At the DFT-PBE level, Cs3Sb2I9 (space group P-3m1) shows a ΔH$_{f}$ of -1.04 eV atom⁻¹.